DFT results

Task: estimate the DFT-HSE06 result for a defect pair of a magnesium substitutional on silicon and a gallium substitutional on silicon (Mg(Si)–Ga(Si)) in alpha-quartz silicon dioxide (P3221, #154) (charge-state-specific ground-state geometry) (remark: depends on the cell's size; not checked against measurements).
Answer: lowest principal value of the elastic dipole (positive if it expands the crystal) (charge -1, Fermi level at the valence band top) -7.4 eV, middle principal value of the elastic dipole (positive if it expands the crystal) (charge -1, Fermi level at the valence band top) 11.0 eV and highest principal value of the elastic dipole (positive if it expands the crystal) (charge -1, Fermi level at the valence band top) 16.8 eV

Q: What does r2SCAN+rVV10 give for the etch step (*NH)(*O)SiF2 + HCl(g) → (*NH)SiClF2 + *OH (HCl breaking the Si-O back bond; once the site has reacted with 1 HF) on amorphous Si2N2O surface with 1.7 NH2/nm², 3.4 OH/nm² and 3.4 NH/nm² (at the Si initially bonded to F at 1.58 and 1.60 Å, O at 1.62 Å and N at 1.68 Å, breaking its 1.62 Å bond, 1.18 nm² cell) (remark: one patch of a glass that a learned potential made; one site of one small amorphous model; the surface is metastable, as it has a lower form)?
A: The highest occupied level of the slab (before the step, relative to vacuum) is -5.51 eV and the lowest unoccupied level of the slab (before the step, relative to vacuum) is -1.11 eV.